DFT results

GaInSeTe in R3m, No. 160 / PBE+D4 (remark: doubtful) / polycrystalline shear modulus in the Voigt-Reuss-Hill approximation: 16.74 GPa / Hill Young's modulus EH: 42.37 GPa / elastic constant C11: 66.62 GPa / elastic constant C12: 20.13 GPa / elastic constant C13: 14.25 GPa / elastic constant C33: 46.07 GPa